First-principles data

Mo$_2$CuAl (space group I4/mmm, #139) / HSE06 / calculated energy gap 0.00 eV
Sn$_2$GeSSe$_5$ (space group P3m1, #156) / r2SCAN+rVV10 / calculated energy gap 0.26 eV